Calculated properties

Calculations on NF₃ on Si(111) terminated by one CH₃ group per surface Si atom (coverage 0.87 × 10¹⁴ cm⁻², molecular state) with r2SCAN+rVV10 yield a shortest non-bonded adsorbate F to surface H distance of 2.75 Å and a maximum change in F–N bond length upon adsorption of 0.003 Å.
With HISS, we obtain for copper incorporated on the tin sublattice (Cu_{Sn}) in tetragonal rutile tin dioxide (N↑ − N↓ equivalent to 4 μB at q = +1 and 3 μB at q = 0, higher-lying local minimum at q = 0) (remark: the spin is unsure) a ΔQ (+1/0) of 3.21 amu^½ Å and a maximum ionic displacement between the +1 and 0 charge states of 0.19 Å.
With r2SCAN, we obtain for interstitial H near the interfaces of the HfO₂/SiO₂ stack on Si(110) (0.1 Å into the Si from interface 1, the upper (110) face of Si against SiO2, bonded to 1 O at charge +1, bonded to 1 Si at charge -1) (remark: one site in one model; a metastable level in HSE06; its rebonding leaves an atom further out short of a bond; its depth differs with its charge; the same calculation in HSE06 missed its lab check) a thermodynamic transition level ε(+1/0) relative to the Si valence band maximum of 0.70 eV.
Calculations on calcium incorporated on the aluminum sublattice next to yttrium incorporated on the aluminum sublattice (Ca_{Al}–Y_{Al}) in wurtzite aluminum nitride (charge q = +1, electron spin 1, symmetry ≈ Cs) with DD-PBE0 on HSE06 geometries yield a total spin population on the Al atoms of -0.01 electrons, a total spin population on the Ca atoms of 0.10 electrons, a total spin population on the N atoms of 1.91 electrons and a total spin population on the Y atoms of 0.00 electrons.
Calculations on the oxygen vacancy next to interstitial hydrogen (V_{O}–Hᵢ) in ordered Hf₀.₅Zr₀.₅O₂ (space group Pc, monoclinic) (O site, 1 Hf + 2 Zr neighbours at a mean 2.11 Å, net moment 0 μB at charge -1 and 1 μB at charge -2, metastable form at charge -1) with r2SCAN (remark: the host also self-traps holes; such energies were too low in their lab check) yield a vertical luminescence energy for valence-band hole capture, initial defect charge -2 of 3.31 eV.
With r2SCAN molecular dynamics, we obtain for a recoiling Sb atom in GaSb (space group F-43m) (bonded to 4 Ga, 144-atom cell at 0 K, kicked along [0.17 -1 0.01], 48° from pointing at a bonded neighbour, on a line that passes 1.8 Å from the Ga atom 4.8 Å ahead, one trajectory after a recoil of 15.7 eV) an E_pot(t = 7.46 fs) − E_pot(perfect crystal) of 0.63 eV, an E_pot(t = 12.1 fs) − E_pot(perfect crystal) of 1.53 eV, an E_pot(t = 16.91 fs) − E_pot(perfect crystal) of 2.63 eV, an E_pot(t = 24.56 fs) − E_pot(perfect crystal) of 4.07 eV, an E_pot(t = 35.72 fs) − E_pot(perfect crystal) of 4.91 eV and an E_pot(t = 50.94 fs) − E_pot(perfect crystal) of 5.90 eV.
Calculations on the reaction O-H* + Si2H6 → O-SiH3* + SiH4 (first ligand exchange) on hydroxylated monoclinic HfO2(-111), with 2.3 terminal OH and 2.3 bridging OH per nm² (1.31 nm² cell) with transition-state theory on r2SCAN+rVV10 (remark: this method missed its lab check on barriers) yield a lg(k/s⁻¹) for passage over the barrier from the adsorbed state at 300 °C of 5.3 and a lg(k/s⁻¹) for passage over the barrier from the adsorbed state at 400 °C of 6.3.
With PBEsol, we obtain for Ca-substituted polar orthorhombic Hf₀.₅Zr₀.₅O₂ with Ca on 6.25% of cation sites and 3.12% of the O sites vacant to compensate it (epitaxial constraint: polar phase (001), biaxial strain +2%, orientation of lowest energy for this phase, 1 SQS, Hf₁₅Zr₁₅Ca₂O₆₂) (remark: not checked against measurements) a total energy relative to the ferroelectric orthorhombic (Pca2_1) film of -16.9 meV per formula unit.